amorphous Si0.65La0.35O1.614N0.14 | a learned potential | mass per unit volume: 3.914 g/cc | number density: 68.621 atoms/nm³ | mean cation coordination number: 5.102
amorphous 47.2Ga2O3-25.2SnO2-10.2In2O3-17.3ZnO (mol%) | r2SCAN+rVV10 (remark: a learned potential made the glass) | density (d): 5.768 g/cc | Young's modulus E: 115.873 GPa | mean cation coordination number: 4.878 | mean bond length ⟨d⟩: 1.970 Å | formation energy: -1.891 eV per atom
amorphous 51Al2O3-29P2O5-20Li2O (mol%) | r2SCAN+rVV10 (remark: a learned potential made the glass) | density (d): 2.656 g/cc | Young's modulus E: 80.753 GPa | mean cation coordination number: 4.228 | mean bond length ⟨d⟩: 1.762 Å | formation energy: -2.866 eV per atom
amorphous Co77B18Ta5 | DFT (r2SCAN) (remark: a learned potential made the glass) | mass per unit volume: 9.17 g/cc
amorphous 47.9In2O3·20.2Ga2O3·31.9SnO2 | r2SCAN+rVV10 (remark: a learned potential made the glass) | density (d): 6.521 g/cc | Young's modulus E: 119.973 GPa | mean cation coordination number: 5.493 | mean bond length ⟨d⟩: 2.088 Å | formation energy: -1.833 eV per atom
HfLaZrAlON glass (17.6 at.% Hf, 7.6 at.% La, 6.1 at.% Zr, 4.7 at.% Al, 60.1 at.% O and 3.8 at.% N) | r2SCAN+rVV10 (remark: a learned potential made the glass) | mass per unit volume: 7.31 g/cc
amorphous 45Ga2O3·21.7In2O3·33.3ZnO | r2SCAN+rVV10 (remark: a learned potential made the glass) | mass per unit volume: 5.71 g/cc
amorphous 41.8La2O3-58.2HfO2 (mol%) | r2SCAN+rVV10 (remark: a learned potential made the glass) | density (d): 7.399 g/cc | Young's modulus E: 92.800 GPa | mean cation coordination number: 6.480 | mean bond length ⟨d⟩: 2.340 Å | formation energy: -3.741 eV per atom
amorphous Al0.6Ca0.4O0.762N0.359 | r2SCAN+rVV10 (remark: a learned potential made the glass) | density (d): 2.989 g/cc | Young's modulus E: 121.061 GPa | mean cation coordination number: 4.775 | mean bond length ⟨d⟩: 2.113 Å | formation energy: -2.602 eV per atom
amorphous Hf82Al18 oxide | r2SCAN+rVV10 (remark: a learned potential made the glass) | mass per unit volume: 8.68 g/cc
amorphous Ni64B36 | DFT (r2SCAN) (remark: a learned potential made the glass) | density (d): 7.807 g/cc | average atomic coordination: 11.493 | mean bond length ⟨d⟩: 2.303 Å | formation energy: -0.168 eV per atom
amorphous Al55Y40Zr5 oxide | r2SCAN+rVV10 (remark: a learned potential made the glass) | mass per unit volume: 4.20 g/cc